Calculated properties

formula & symmetry & case & theory & remark & result \\
\hline
ordered GaAs$_{0.5}$Sb$_{0.5}$ & R3m & - & TPSS & doubtful & mean density of states in a window of roughly ±0.2 eV centred on E$_{F}$ 0.026 states/eV per atom \\
Cu$_{2}$GeHfO$_{4}$ & P-3m1 & - & GGA-PBE & - & mean density of states in a window of roughly ±0.2 eV centred on E$_{F}$ 0.301 states/eV per atom \\
TaSnS2Se2 & P3m1 & - & LDA & - & mean density of states in a window of roughly ±0.2 eV centred on E$_{F}$ 0.346 states/eV per atom \\
ordered Zr$_{0.5}$Ti$_{0.5}$N & P4/mmm & - & r²SCAN & - & mean density of states in a window of roughly ±0.2 eV centred on E$_{F}$ 0.402 states/eV per atom; mean carrier speed at the Fermi energy 7.551 10⁵ m/s \\
NbSi$_{4}$TaZr$_{2}$ & Pmmm & pressure: 2.5 GPa & GGA-PBEsol & - & mean density of states in a window of roughly ±0.2 eV centred on E$_{F}$ 0.472 states/eV per atom \\
Hf$_{2}$Rh & I4/mcm & biaxially strained by +1% in the (100) plane & LDA & - & mean density of states in a window of roughly ±0.2 eV centred on E$_{F}$ 1.106 states/eV per atom \\
CoMnSe$_{2}$Zr$_{2}$ & R3m & - & LDA & doubtful & mean density of states in a window of roughly ±0.2 eV centred on E$_{F}$ 0.079 states/eV per atom \\
NbN & P63mc & - & r²SCAN & - & mean density of states in a window of roughly ±0.2 eV centred on E$_{F}$ 0.257 states/eV per atom; mean carrier speed at the Fermi energy 3.185 10⁵ m/s \\